compound  symmetry  system  experiment  method  remark  result
rhombohedral SrAsH  R3m  -  -  GLLB-SC  -  hole mass (harmonic mean over directions) 0.339 m_e
ST12 silicon  -  -  Si (Fd-3m): electronic permittivity 11.68; Si (diamond, Fd-3m): refractive index 3.44 (at 2500 nm)  AM05  doubtful  mean electronic relative permittivity 23.59; long-wavelength refractive index (mean over directions) 4.857
tetragonal ordered Hf₀.₅Zr₀.₅CoAs  P4̄m2  in the unit cell of HfZrIr₂As₂  -  BEEF-vdW  -  lowest optical phonon at the zone centre (negative if imaginary) 96.90 cm⁻¹
Hf2Nb5  R-3m  -  -  DFT (LDA)  -  density of states within about 0.2 eV of the Fermi level 1.526 states/eV per atom